Calculated properties

Calculations on Ag substituting for Cd in CdIn2O4 in I41/amd (1 in 4) with r2SCAN+D3(BJ) yield a ΔE_sub of 3.5 eV. Calculations on an antimony dopant on a selenium site (Sb_Se) (next to 3 Zr) in trigonal S6 Se2 Sn3 Zr1 in P3m1 (1 in 6) with GAM (remark: doubtful: the moment doesn't fit the electron count, so bands are partly filled on this k-mesh) yield a net magnetic moment of the simulation cell (spin only) of 0.750 μB and a highest spin magnetic moment among all atomic sites of 0.125 μB.